Calculated properties

Formula, Space group, System, Functional, Theoretical E_gap [eV], measured
HfSnO4, Pmn21, "[001] axis strained by +3%, remaining dimensions unchanged", PBEsol, 2.03, -
Ir4Mg3Si, I4/mmm, -, HSE06, 0.00, -
C8H8I4, P21/c, +1% uniaxial strain along [010], DSH, 4.53, -
SrCu2SiS4, P-42c, at 6 gigapascals, HSE12s, 2.22, SrCu2SiS4 (trigonal) at ambient pressure: band gap 3.04 eV